## In2V2O7 in C2/m
r²SCAN results
directional harmonic mean hole mass ⟨1/mh*⟩⁻¹: 1.327 mₑ
arithmetic mean of the Voigt and Reuss shear moduli: 49.62 GPa
polycrystalline Young's modulus (Hill): 134.1 GPa
largest atomic spin magnetic moment: 0.836 μ_B
Voigt-Reuss-Hill Poisson ratio ν_VRH: 0.351
polycrystalline longitudinal sound velocity: 6.553 km s⁻¹